Task: estimate the HSE06-D3//r2SCAN+rVV10 result for AlCl3 on fully dehydroxylated α-quartz SiO2(0001), closed by siloxane bridges (coverage 0.70 per nm², intact) (remark: not checked against measurements; counts from the monomer, though the vapour can be largely dimers).
Answer: adsorption energy (negative if bound) -0.84 eV

Q: What does optB88-vdW//rev-vdW-DF2 give for HF adsorbed on Ru(0001) with an F precoverage of 9.8 nm⁻² (1.02 nm² cell) (remark: the same calculation in rev-vdW-DF2 missed its lab check on clean surfaces; an adsorbed state may be short-lived)?
A: The adsorption energy (negative if bound) is -0.76 eV.